Sc5TiAg4 in P4/mmm was studied in DFT (r2SCAN), where its minimum Sc–Ag interatomic distance equals 2.94 Å and its minimum Sc–Ti interatomic distance equals 3.05 Å.
Within DFT (r2SCAN), Sr₃PdGa₂ in #62 is found to have a minimum Pd–Ga interatomic distance of 2.57 Å and a minimum Sr–Pd interatomic distance of 3.18 Å.
Na₂UPuS₄ in #10 was studied in DFT (r2SCAN), where its minimum U–S interatomic distance equals 2.81 Å, its minimum Pu–S interatomic distance equals 2.82 Å and its minimum Na–S interatomic distance equals 2.94 Å.
Within DFT (r2SCAN), ordered Sr₀.₅Ca₀.₅Cu₂Ge in #187 is found to have a minimum Cu–Ge interatomic distance of 2.44 Å, a minimum Ca–Cu interatomic distance of 2.87 Å and a minimum Sr–Cu interatomic distance of 3.11 Å.
Li2CaPbBr6 in R3 was studied in r2SCAN+rVV10, where its minimum Li–Br interatomic distance equals 2.65 Å, its minimum Ca–Br interatomic distance equals 2.88 Å and its minimum Pb–Br interatomic distance equals 3.00 Å.
MgAuAl in #62 was studied in DFT (r2SCAN), where its minimum Au–Al interatomic distance equals 2.58 Å and its minimum Mg–Au interatomic distance equals 2.86 Å.
Within r2SCAN+rVV10, Rb2Na2ThTe4 in C2/m is found to have a minimum Na–Te interatomic distance of 2.97 Å, a minimum Th–Te interatomic distance of 3.16 Å and a minimum Rb–Te interatomic distance of 3.67 Å.
TaIBr₃ in #71 was studied in r2SCAN+rVV10, where its minimum Ta–Br interatomic distance equals 2.46 Å and its minimum Ta–I interatomic distance equals 2.90 Å.
Within r2SCAN+rVV10, Ba₆Pt₂CuBr₃ in #12 is found to have a minimum Ba–Pt interatomic distance of 3.11 Å, a minimum Ba–Cu interatomic distance of 3.20 Å and a minimum Ba–Br interatomic distance of 3.43 Å.
Within DFT (r2SCAN), YAgSn3 in Pbcm is found to have a minimum Ag–Sn interatomic distance of 2.90 Å, a Sn–Sn nearest-neighbor distance of 3.07 Å and a minimum Y–Sn interatomic distance of 3.15 Å.
Mg₃Co₇B₂ in #166 was studied in DFT (r2SCAN), where its minimum Co–B interatomic distance equals 2.02 Å, its Co–Co nearest-neighbor distance equals 2.42 Å, its minimum Mg–Co interatomic distance equals 2.79 Å and its minimum Mg–B interatomic distance equals 2.85 Å.
Within DFT (r2SCAN), MgIrSn in #129 is found to have a minimum Ir–Sn interatomic distance of 2.72 Å and a minimum Mg–Ir interatomic distance of 2.75 Å.
Within r2SCAN+rVV10, Ti₂SbTe₂ in #166 is found to have a minimum Ti–Te interatomic distance of 2.77 Å and a minimum Ti–Sb interatomic distance of 2.78 Å.
Within DFT (r2SCAN), Na5TcO6 in C2/m is found to have a minimum Tc–O interatomic distance of 1.87 Å and a minimum Na–O interatomic distance of 2.27 Å.
La₅BiAs₄ in #166 was studied in r2SCAN+rVV10, where its minimum La–As interatomic distance equals 3.09 Å and its minimum La–Bi interatomic distance equals 3.27 Å.
HgTl₄OSe in #11 was studied in r2SCAN+rVV10, where its minimum Tl–O interatomic distance equals 2.26 Å, its minimum Tl–Se interatomic distance equals 3.08 Å and its minimum Hg–Tl interatomic distance equals 3.26 Å.
Within r2SCAN+rVV10, InSnS₂Br in #11 is found to have a minimum In–S interatomic distance of 2.47 Å, a minimum In–Br interatomic distance of 2.53 Å and a minimum Sn–S interatomic distance of 2.65 Å.
Y₂Co₂Zn₁₅ in #166 was studied in DFT (r2SCAN), where its Co–Co nearest-neighbor distance equals 2.42 Å, its Zn–Zn nearest-neighbor distance equals 2.50 Å and its minimum Y–Co interatomic distance equals 3.06 Å.
KCaH₃ in #62 was studied in DFT (r2SCAN), where its minimum Ca–H interatomic distance equals 2.25 Å and its minimum K–H interatomic distance equals 2.82 Å.
Within DFT (r2SCAN), RhPtGe2 in P21/m is found to have a minimum Rh–Ge interatomic distance of 2.43 Å and a minimum Pt–Ge interatomic distance of 2.50 Å.
NiHfCl₆ in #163 was studied in r2SCAN+U+rVV10, where its minimum Ni–Cl interatomic distance equals 2.42 Å and its minimum Hf–Cl interatomic distance equals 2.45 Å.
Within DFT (r2SCAN), Li3Cu4Ga2 in P-3m1 is found to have a minimum Cu–Ga interatomic distance of 2.51 Å and a minimum Li–Cu interatomic distance of 2.52 Å.
Ca2AgAu in P21/m was studied in DFT (r2SCAN), where its minimum Ag–Au interatomic distance equals 2.87 Å and its minimum Ca–Au interatomic distance equals 3.12 Å.
Tl₄Au₆S₅ in #157 was studied in r2SCAN+rVV10, where its minimum Au–S interatomic distance equals 2.32 Å, its minimum Tl–S interatomic distance equals 3.04 Å and its minimum Tl–Au interatomic distance equals 3.17 Å.